DFT results

Q: What does PBE+D3(BJ) give for GaB3N3As [Pmm2]?
A: The average electron effective mass is 0.57 m_0.

Q: What does LAK give for Li2CdTa2O7 [I4/mmm]?
A: The average electron effective mass is 0.70 m_0.

Q: What does DFT (LDA) give for Pb₂ZrTiO₆ [I4/m, No. 87] (under biaxial strain of +3% in the (001) plane) (remark: doubtful: the result may have an error that comes from the set-up or the analysis)?
A: The average electron effective mass is 0.77 m_0.

Q: What does PBE+D3(BJ) give for AgSbCl₄ [C2/m, No. 12] (under biaxial strain of +2% in the (100) plane) (remark: doubtful)?
A: The average electron effective mass is 0.80 m_0.

Q: What does PBE+D3(BJ) give for Cu2GaAlTe4 [I-4]?
A: The average electron effective mass is 0.05 m_0.

Task: estimate the DFT (r2SCAN) result for AlTaO₄ [Cmmm, No. 65].
Answer: average electron effective mass 0.88 m_0

Q: What does PBEsol+D3(BJ) give for SnGeSi₂O₈ [P3, No. 143] (2 GPa)?
A: The average electron effective mass is 0.69 m_0.

Task: estimate the DFT-PBEsol result for KYHf₂O₆ [Amm2, No. 38] (remark: doubtful).
Answer: average electron effective mass 1.09 m_0

Q: What does DFT-PBE give for BaPbHf₂O₆ [P4/mmm, No. 123] (under biaxial strain of -1.6% in the (001) plane)?
A: The average electron effective mass is 0.64 m_0.

Task: estimate the DFT-PBEsol result for ordered Ge₀.₁₂₅Si₀.₈₇₅C [Cm, No. 8] (remark: doubtful).
Answer: average electron effective mass 0.35 m_0

Task: estimate the WC result for cubic LaAlO₃ (uniaxial [110] strain of -1.5%).
Answer: average electron effective mass 0.54 m_0

Q: What does DFT (r2SCAN) give for GaBN₂ [Pmm2, No. 25]?
A: The average electron effective mass is 0.47 m_0.

Q: What does DFT (r2SCAN) give for cubic BaZrO3 [Pm-3m] (-0.8% uniaxial strain along [110])?
A: The average electron effective mass is 0.50 m_0.

Q: What does GLLB-SC give for SnGeBi₄Se₈ [C2/m, No. 12]?
A: The average electron effective mass is 0.17 m_0.

Task: estimate the DFT (r2SCAN) result for ScAlAs₂ [P3m1, No. 156].
Answer: average electron effective mass 0.79 m_0

Q: What does DFT-PBEsol give for Cs₆ZnSnS₆ [Cm, No. 8]?
A: The average electron effective mass is 0.42 m_0.